Simulation summary

r2SCAN run on zinc-blende SiGe [F-43m], interstitial vanadium (V, which isn't a vacancy), an ordered alloy, net spin 2 μB at charge +1 and 1 μB at charge 0, in a metastable form at charge +1 (remark: the spin is unsure; such energies were too low in their lab check) finished: E_em for electron capture at q = +1 (vertical, if radiative) = 0.15 eV, vertical optical ionization energy, electron to the conduction band, initial charge state 0 = 0.32 eV, vertical emission energy for radiative capture of a hole by the defect in charge state 0 = 0.45 eV, vertical photoionization energy for hole emission from charge state +1 = 0.62 eV
PBEsol run on Ru [P63/mmc], open step along [1-100] on the (0001) surface, unreconstructed, one layer high, from the vicinal (11-26) surface with terraces 4.0 Å wide, mean of two alternating steps, mean over the Ru atoms with 8 neighbours within 3.15 Å finished: outward displacement from the bulk position normal to the vicinal surface = -0.09 Å, average relative bond-length change Δd/d_bulk = -2.1 %, centroid of the occupied d-projected DOS with respect to E_F = -2.74 eV
PBE0-D3(BJ)//ωB97X-D3(BJ) run on the gas-phase dissociative ionization e⁻ + Co(acac)2 → Co(acac)⁺ + acac + 2 e⁻, acac: acetylacetonato (remark: not checked against measurements) finished: thermochemical threshold E_th(0 K) = 11.05 eV
RPBE on rescaled PBEsol geometries run on Pt [Fm-3m], free-standing 1.8 nm thick (110) film, 13 atomic layers (remark: not checked against measurements) finished: E − E_bulk per atom at 0 K = 0.175 eV per atom, excess energy per unit nominal surface area at 0 K = 1.62 J/m2
transition-state theory with Eckart tunneling on ωB97M-V//ωB97X-D3(BJ) run on gas-phase Si2H6 activation by IrCl(CO)3 through oxidative addition to yield Ir(SiH3)2Cl(CO)3 (remark: this method missed its lab check on rates; may be far slower at low pressure) finished: log10 of the bimolecular rate constant in cm³/(molecule·s) at 100 °C (high-pressure limit) = -21.0, log10 of the bimolecular rate constant in cm³/(molecule·s) at 200 °C (high-pressure limit) = -19.7, log10 of the bimolecular rate constant in cm³/(molecule·s) at 300 °C (high-pressure limit) = -18.8, log10 of the bimolecular rate constant in cm³/(molecule·s) at 400 °C (high-pressure limit) = -18.1
r2SCAN run on InP [F-43m], Si_In substitutional defect at a 90° Shockley partial with P core, Burgers vector 1/6⟨112⟩, line along ⟨110⟩, glide plane (111), core structure: glide set, with the double-period reconstruction, one defect per 16.7 Å of line (remark: this method missed its lab check in Si; includes the potential of a charged line, which depends on the cell) finished: defect–dislocation binding energy for q = +1, positive for attraction = 0.27 eV
r2SCAN + a Boltzmann size-effect model run on FeB-type HfSi, (101) top surface, current in that plane and perpendicular to [010], single crystal with fully diffuse surfaces (remark: not checked against measurements; its bulk resistivity comes from a calculation that missed its lab check) finished: electrical resistivity as a 5 nm thin film at 295 K = 48.6 μΩ·cm, electrical resistivity as a 10 nm thin film at 295 K = 34.5 μΩ·cm, electrical resistivity as a 20 nm thin film at 295 K = 26.6 μΩ·cm
RPBE at r2SCAN's lattice run on bixbyite In2O3, substitutional N impurity at the O site (N(O)), charge +2, C1 symmetry, local vibrational mode: the only one, mainly a stretch of O-N (remark: its lab check passed, but had no case like this) finished: harmonic vibrational wavenumber = 933 cm⁻¹